Calculated properties

Ca2PtIn in Fm-3m by DFT-r2SCAN -> total magnetic moment per atom 0.00 μ_B/atom
Mg2NiMnO4 in Cc by r2SCAN+U -> total magnetic moment per atom 0.00 μ_B/atom
Sr2NiCrO5 in Ima2 by r2SCAN+U -> total magnetic moment per atom 0.00 μ_B/atom
CoBO3 in R-3c by Slack's formula on r2SCAN+U's elastic constants -> lattice thermal conductivity at 300 K from the Slack model 45.9 W/mK